## FeSn4 (I4/mmm)
r²SCAN results
density of states within about 0.4 eV of the Fermi energy: 0.526 states/eV per atom
G_VRH: 50.46 GPa
E_Hill: 124.4 GPa
ω_max(Γ) of the simulation cell: 226.2 1/cm
isotropic Poisson ratio (VRH): 0.233
longitudinal sound velocity v_l (polycrystalline): 4.333 km/s

## GeIn4STe6 (P-3m1), with the lattice vectors of GeAs4STe6
rVV10 results
density of states within about 0.4 eV of the Fermi energy: 0.420 states/eV per atom

## Ba2Br5 (Ibam), -2.25% biaxial strain in the (001) plane, other dimensions held
rev-vdW-DF2 results
density of states within about 0.4 eV of the Fermi energy: 0.269 states/eV per atom
strain-induced change in total energy: 7.140 meV/atom
⟨σ_∥⟩ (tension positive): -1.623 GPa

## Ti3RuZn2 (P4/mmm)
HSE results
density of states within about 0.4 eV of the Fermi energy: 0.355 states/eV per atom

## Sn2PbGeSe8 (P2/m), +1.5% shear strain between [100] and [010]
rVV10 results
density of states within about 0.4 eV of the Fermi energy: 0.553 states/eV per atom
strain-induced change in total energy: 0.384 meV/atom
shear stress component: 0.305 GPa

## LaSc2In3 (P4/mmm)
r²SCAN results
density of states within about 0.4 eV of the Fermi energy: 0.704 states/eV per atom

## HfNb2Au9 (P-3m1)
GGA-PBEsol results
remark: doubtful: two programs disagree under PBEsol
density of states within about 0.4 eV of the Fermi energy: 1.381 states/eV per atom

## BaMnCoP2 (I-4m2)
PBEsol+SOC results
density of states within about 0.4 eV of the Fermi energy: 0.633 states/eV per atom

## Ta2ZrN3 (Ima2)
OFR2 results
density of states within about 0.4 eV of the Fermi energy: 0.247 states/eV per atom

## CaYIr2Al (C2)
PBEsol+SOC results
density of states within about 0.4 eV of the Fermi energy: 0.511 states/eV per atom

## Mg2LaGdSc4Pt4 (C2/m)
GGA-PBEsol results
density of states within about 0.4 eV of the Fermi energy: 0.845 states/eV per atom
DOS spin polarization near E_F: -9.14 %
G_VRH: 26.22 GPa
E_Hill: 70.96 GPa
ω_max(Γ) of the simulation cell: 301.5 1/cm
highest spin moment of any atom: 7.065 μB

## Ga (R-3m)
LDA results
density of states within about 0.4 eV of the Fermi energy: 0.280 states/eV per atom

## Y6InBiCO (F-43m)
BEEF-vdW results
density of states within about 0.4 eV of the Fermi energy: 0.663 states/eV per atom
ΔE_mix vs. Fm-3m Y6InBiO2 and Fm-3m Y6InBiC2: -24.88 meV/atom

## ZnSnS2 (Pmc21)
rVV10 results
density of states within about 0.4 eV of the Fermi energy: 0.030 states/eV per atom
G_VRH: 14.50 GPa
E_Hill: 35.98 GPa
ω_max(Γ) of the simulation cell: 309.4 1/cm
isotropic Poisson ratio (VRH): 0.240

## NbWVO9 (P3m1)
r²SCAN results
density of states within about 0.4 eV of the Fermi energy: 0.387 states/eV per atom
DOS spin polarization near E_F: -67.25 %
highest spin moment of any atom: 0.283 μB

## ScRh2Ge2 (I4/mmm)
r²SCAN+SOC results
density of states within about 0.4 eV of the Fermi energy: 0.465 states/eV per atom

## SrCo2Al9 (P6/mmm)
WC results
density of states within about 0.4 eV of the Fermi energy: 0.205 states/eV per atom

## W2Nb2S4TeSe3 (Pm)
LAK results
density of states within about 0.4 eV of the Fermi energy: 0.339 states/eV per atom

## BaCaNb2B8 (Immm)
r²SCAN results
density of states within about 0.4 eV of the Fermi energy: 0.264 states/eV per atom
ω_max(Γ) of the simulation cell: 798.1 1/cm
ΔE_mix vs. P6/mmm CaNbB4 and P6/mmm BaNbB4: 48.59 meV/atom

## CuInSiGeO6 (R3)
SG4 results
density of states within about 0.4 eV of the Fermi energy: 0.645 states/eV per atom
ΔE_mix vs. R3 CuInGe2O6 and R3 CuInSi2O6: 6.210 meV/atom

## MgYAl4 (P-3m1)
HSE12s results
density of states within about 0.4 eV of the Fermi energy: 0.398 states/eV per atom

## TaZr4TiN6 (P4mm)
optB88-vdW results
density of states within about 0.4 eV of the Fermi energy: 0.376 states/eV per atom

## V2CAs2 (C2/m)
LDA results
density of states within about 0.4 eV of the Fermi energy: 0.610 states/eV per atom

## Mn4CN (Fdd2)
HSE results
remark: doubtful
density of states within about 0.4 eV of the Fermi energy: 0.328 states/eV per atom
DOS spin polarization near E_F: -17.77 %
highest spin moment of any atom: 3.562 μB
ΔE_mix vs. Pnnm Mn2N and Pnnm Mn2C: 86.88 meV/atom

## Co3Pt3Ni2 (Fmmm)
HSE results
density of states within about 0.4 eV of the Fermi energy: 0.242 states/eV per atom
DOS spin polarization near E_F: -14.71 %
highest spin moment of any atom: 2.372 μB

## Be2V (P63/mmc), with the lattice vectors of Be2Mo
r²SCAN results
density of states within about 0.4 eV of the Fermi energy: 0.797 states/eV per atom

## Nb2WCN2 (Pm)
WC results
density of states within about 0.4 eV of the Fermi energy: 0.193 states/eV per atom

## CoCu4 (C2/m)
HSE results
density of states within about 0.4 eV of the Fermi energy: 0.293 states/eV per atom
DOS spin polarization near E_F: -23.51 %
highest spin moment of any atom: 2.171 μB

## Ca8AgAu3 (P422)
HSE results
remark: doubtful
density of states within about 0.4 eV of the Fermi energy: 0.611 states/eV per atom

## Lu3Pd6AgAu2 (C2/m)
HSE12s results
density of states within about 0.4 eV of the Fermi energy: 0.222 states/eV per atom
ΔE_mix vs. P4/mmm LuPd2Ag and P4/mmm LuPd2Au: -0.582 meV/atom

## PtMn (P4/mmm), +1.6% uniaxial strain along [001], other dimensions held
rev-vdW-DF2 results
remark: doubtful: the run may have ended in a false, metastable or unconverged electronic or spin state
density of states within about 0.4 eV of the Fermi energy: 0.565 states/eV per atom
highest spin moment of any atom: 3.631 μB
experiment: unstrained PtMn (tetragonal, P4/mmm): ordered moment 4.3 μB (for Mn, 290 K)

## Ge4SnSi2C (Pm)
r²SCAN results
density of states within about 0.4 eV of the Fermi energy: 0.182 states/eV per atom
ω_max(Γ) of the simulation cell: 545.7 1/cm
ΔE_mix vs. Pm Ge4Si3C and Pm Ge4Sn3C: 91.27 meV/atom